Q: What does RPBE//r2SCAN+rVV10 give for the etch step *AlCl + *Cl → AlCl2(g) (the Al is an adatom, and takes Cl from the terrace) on NiAl(110) with 6.5 Cl per nm² on its terrace (0.92 nm² cell) (remark: not checked against measurements; the open-shell product is less sure)?
A: The effective barrier including desorption, defined as the largest rise from any state to a later state is 1.99 eV.

Q: What does PBEsol ΔSCF on r2SCAN+rVV10 geometries give for an O atom (bonded to C, and to 2 Co of the surface) of intact adsorbed acetic acid on bare Co(0001) surface (coverage 1.19 × 10¹⁴ cm⁻²)?
A: The O 1s XPS peak position on a Fermi-referenced binding-energy scale calibrated with one measured line is 532.80 eV.

Task: estimate the HSE06-D3(BJ)//r2SCAN+rVV10 result for the reaction Sn* + 4 F* + Al(CH3)3(g) → Sn vacancy + SnF3(CH3)(g) + AlF(CH3)2(g) at a top Sn atom (originally bonded to 5 O and 1 F) on fluorinated (110) surface of rutile SnO₂ bearing 9.3 F atoms per nm² (cell area 1.29 nm²) (remark: r2SCAN+rVV10 missed its lab check on which materials etch; sensitive to the slab's thickness).
Answer: overall reaction energy per removed atom 3.85 eV

Q: What does ωB97M-V//ωB97X-D3(BJ) give for the unimolecular decomposition of the isolated Ir(PF₃)₃ cation to Ir(PF₃)₂ + PF₃⁺ (remark: not checked against measurements)?
A: The ΔE_diss(0 K) is 5.85 eV.

Task: estimate the DD-PBE0 on HSE06 geometries result for Scᵢ in elemental silicon (Si) (charge +2, spin 1/2, about C3v symmetry, nucleus: Si with 4 Si at 2.36 Å, 4.53 Å from the atom with the most spin, mean of 3 alike) (remark: the isotropic part lacks core polarization).
Answer: ²⁹Si isotropic hyperfine coupling constant -21.1 MHz and ²⁹Si anisotropic HFCC A_aniso (A∥ = A_iso + 2A_aniso) -0.42 MHz

Task: estimate the HSE06 ΔSCF on r2SCAN+rVV10 geometries result for a Br atom (in Br3Si; bonded to Si; one of 3 alike) of reacted SiBr4 (split into Br3HOSi (with OH from the slab, with no bond to the surface) and Br (on Al)) on am-Al₂O₃ with a surface OH concentration of 7.2 per nm² (coverage 0.90 × 10¹⁴ cm⁻²) (remark: not checked against measurements; one small patch, and a learned potential made the glass; the surface is metastable, as it has a lower form; other products may be lower).
Answer: Br 3d5/2 core-level shift with respect to Si-bound Br in gaseous SiBr₄ -1.28 eV

Q: What does ωB97M-V//ωB97X-D3(BJ) give for gaseous MoOS2 (name: oxodisulfidomolybdenum) (remark: spin-contaminated)?
A: The cation energy change on optimisation from the neutral molecule's geometry (cation isomerises) is -1.18 eV.

Task: estimate the r2SCAN+rVV10//rev-vdW-DF2 result for the reaction BF* → B* + F* on Ir(111) (remark: the same calculation in rev-vdW-DF2 missed its lab check).
Answer: Ea from the adsorbed reactant 2.61 eV

Task: estimate the r2SCAN-D4/SMD//B3LYP-D4 result for the aqueous cleavage of the Si-Si bond of SiH(SiH3)2-SiH3 (a cluster model of silicon) by water (helped by H3PO4) (3 further explicit waters, etchant at 1 mol/L, associative path) (remark: this method missed its lab check).
Answer: free energy of the pre-reaction complex with respect to the isolated reactants at 25 °C 28.8 kJ/mol, ΔGIM relative to the sum of the isolated reactants (adduct intermediate, T = 25 °C) 136.5 kJ/mol, Gibbs energy ΔG of the second TS (silicon–silicon bond cleavage and hydrogen transfer) relative to the separate reactants at 25 °C 158.9 kJ/mol and Gibbs energy ΔG of the post-reactive complex relative to the reactants at infinite separation (25 °C) -17.6 kJ/mol

Q: What does HSE06 on r2SCAN geometries give for an O atom (bonded to 1 In, 2 Ga and 1 Zn; 3.18 Å from the defect) at an O vacancy holding one H (charge -1; as H on metal; the missing O was bonded to 2 In and 1 Zn; nearest metals In at 2.0 Å, In at 2.1 Å, Zn at 2.4 Å, Ga at 2.8 Å and Ga at 2.9 Å) in amorphous InGaZnO₄ (a-InGaZnO₄) (remark: such values missed their lab check; a learned potential made the glass; metals trap two of the electrons, and in HSE06 such forms are almost never as stable as charge +1)?
A: The ¹⁷O quadrupolar coupling constant C_Q is -2.86 MHz.

Task: estimate the optB88-vdW//r2SCAN+rVV10 result for HfCl4 adsorbed on a full inhibitor layer of trimethoxy(propyl)silane (bound by Si(nPr)(OMe)3 + H* → SiC5H13O2* + CH4O; 2.5 per nm²) on amorphous HfO₂ film surface with an areal OH density of 6.7/nm² (supercell area of 1.19 nm²) (remark: not checked against measurements; includes a rearrangement of the surface; it binds more strongly between the inhibitors; one patch of a glass that a learned potential made).
Answer: molecular ΔE_ads (negative for binding) -1.16 eV

Q: What does r2SCAN+rVV10 give for GaN, layered hexagonal, buckling suppressed by constraint, Lu dopant on 8.33% of cation sites (0% biaxial strain relative to the wurtzite phase's (0001) plane, one Ga₄₄Lu₄N₄₈ SQS cell)?
A: The Bader charge of Ga (average) is 1.69 e, the Bader charge of Lu (average) is 1.96 e and the Bader charge of N (average) is -1.71 e.